Simulation summary

r2SCAN+rVV10 predicts that La2InSb (Cmcm) has an occupied In 5p band centre relative to E_F of -1.21 eV, a n(Sb 5s) per atom summed over filled states of 1.5, an occupied Sb 5s band centre relative to E_F of -8.87 eV, a n(Sb 5p) per atom summed over filled states of 3.7 and an occupied Sb 5p band centre relative to E_F of -2.08 eV. r2SCAN meta-GGA gives CeNi2Sn2 (I4/mmm) a net magnetic moment μ of 0.00 μ_B/atom.